DFT results

MnNi3 (space group Pmmn)
functional: r2SCAN
spontaneous magnetization: 1.46 T
DOS spin polarization at E_F: -58 %
measured: MnNi3 (Pm-3m): saturation magnetisation 1.09 T (0 K, atomically ordered, absolute saturation)

MgMn6O12Si (space group I4_1/acd)
functional: r²SCAN+U
spontaneous magnetization: 1.35 T